[HSE06 hybrid DFT] CrGa2N3 [C2/m]: magnetic moment per atom = 0.00 μB per atom
[rMS-RPBEl] L21 AlFeCo2: magnetic moment per atom = 1.25 μB per atom; vs measured: saturation moment per atom 1.38 μB
[LDA+U] MnCaBr4Cl2 [C2]: magnetic moment per atom = 0.38 μB per atom
[HSE06 hybrid DFT] GdCo2Ge2 [I4/mmm] (remark: not the ground state; doubtful: the cell isn't fully relaxed): magnetic moment per atom = 2.04 μB per atom
[DFT (PBEsol)] Ag2Mn [P4/nmm], cell parameters taken from TiAg2: magnetic moment per atom = 1.16 μB per atom
[r2SCAN meta-GGA] NdSeF [Cmme], cell parameters taken from NdTeF: magnetic moment per atom = 0.00 μB per atom
[DFT (PBEsol)] GaNi2Co [P4/mmm], uniaxial [001] strain of -2%: magnetic moment per atom = 0.48 μB per atom
[DFT (PBEsol)] Ga2NiSe4 [P-42m]: magnetic moment per atom = 0.23 μB per atom